[DFT-HSE06] monoclinic HfO₂, calcium on the hafnium site paired with tungsten on the hafnium site (CaHf–WHf), charge +1, spin 1/2, about C1 symmetry, nucleus: O with 3 Hf at 2.04 to 2.19 Å, 2.8 Å from the atom with the most spin (remark: this charge is never the stable one; the sign means little, as η is near 1): CQ(¹⁷O) = -1.38 MHz, EFG asymmetry (Vxx − Vyy)/Vzz = 1
[r²SCAN on HSE06 geometries] hexagonal La₂O₃ [P3̄m1, trigonal], nitrogen on the oxygen site paired with nitrogen on the oxygen site (NO–NO), charge +3, spin 1/2, on the O site with 4 La at a mean 2.39 Å and the O site with 4 La at a mean 2.39 Å, about Ci symmetry, nucleus: O with 6 La at 2.35 to 2.87 Å, 4.58 Å from the atom with the most spin, mean of 2 alike: CQ(¹⁷O) = 1.27 MHz, N↑ − N↓ in the atom's Voronoi cell = 0.004 electrons
[r²SCAN on HSE06 geometries] quartz (O₂Si) [P3₂21, trigonal], silver on the silicon site (AgSi), charge +1, spin 1, about C1 symmetry, nucleus: O with 1 Si at 1.63 Å and 1 Ag at 1.89 Å, 2.88 Å from the atom with the most spin (remark: a lower, rearranged state exists; may be spin-contaminated): CQ(¹⁷O) = -8.18 MHz, N↑ − N↓ in the atom's Voronoi cell = -0.089 electrons
[r²SCAN on HSE06 geometries] sapphire (Al₂O₃), carbon on the aluminum site paired with zirconium on the aluminum site (CAl–ZrAl), charge -1, spin 1/2, about C1 symmetry, nucleus: O with 3 Al at 1.76 to 1.84 Å, 2.49 Å from the atom with the most spin (remark: this charge is never the stable one): CQ(¹⁷O) = 2.44 MHz, N↑ − N↓ in the atom's Voronoi cell = 0.046 electrons
[r²SCAN on HSE06 geometries] ordered Hf₀.₅Zr₀.₅O₂ [Pc, monoclinic], scandium on the hafnium site paired with yttrium on the zirconium site (ScHf–YZr), polar orthorhombic phase, Hf and Zr in alternate (001) planes, charge -1, spin 1/2, about C1 symmetry, nucleus: O with 1 Sc at 2.12 Å, 1 Hf at 2.17 Å and 1 Y at 2.37 Å, with the most spin (remark: this charge is never the stable one): CQ(¹⁷O) = -11.8 MHz, N↑ − N↓ in the atom's Voronoi cell = 0.685 electrons
[r²SCAN on HSE06 geometries] wurtzite ZnO [P63mc], Cu on Zn's site next to N on O's site, charge +3, spin 1/2, about Cs symmetry, nucleus: O with 1 Cu at 1.81 Å and 3 Zn at 1.96 to 2.02 Å, 2.84 Å from the atom with the most spin, mean of 2 alike (remark: may be spin-contaminated): CQ(¹⁷O) = -1.98 MHz, N↑ − N↓ in the atom's Voronoi cell = -0.028 electrons
[r²SCAN on HSE06 geometries] rutile O₂Sn [P4₂/mnm, tetragonal], tantalum on the tin site paired with zinc on the tin site (TaSn–ZnSn), charge +1, spin 1, about C1 symmetry, nucleus: O with 2 Sn at 2.19 to 2.21 Å and 1 Zn at 2.22 Å, 2.88 Å from the atom with the most spin: CQ(¹⁷O) = -11.4 MHz, N↑ − N↓ in the atom's Voronoi cell = 0.818 electrons
[r²SCAN on HSE06 geometries] monoclinic O₂Zr [P2₁/c, monoclinic], hafnium on the zirconium site paired with tantalum on the zirconium site (HfZr–TaZr), charge 0, spin 1/2, about C1 symmetry, nucleus: O with 1 Ta at 2.04 Å and 2 Zr at 2.05 to 2.18 Å, 2.04 Å from the atom with the most spin: CQ(¹⁷O) = -1.23 MHz, N↑ − N↓ in the atom's Voronoi cell = 0.026 electrons
[r²SCAN on HSE06 geometries] β-Ga2O3 [C2/m], Sr on Ga's site, charge 0, spin 1/2, on the Ga site with 6 O at a mean 2.00 Å, about C1 symmetry, nucleus: O with 3 Ga at 1.86 to 2.05 Å, 2.38 Å from the atom with the most spin (remark: a lower, rearranged state exists): CQ(¹⁷O) = 2.93 MHz, N↑ − N↓ in the atom's Voronoi cell = 0.320 electrons
[PBEsol on HSE06 geometries] cubic O₃Y₂, calcium on the yttrium site paired with hafnium on the yttrium site (CaY–HfY), charge +1, spin 1/2, on the Y site with 6 O at a mean 2.28 Å and the Y site with 6 O at a mean 2.28 Å, about C1 symmetry, nucleus: O with 4 Y at 2.25 to 2.33 Å, 2.85 Å from the atom with the most spin (remark: the sign means little, as η is near 1): CQ(¹⁷O) = 1.07 MHz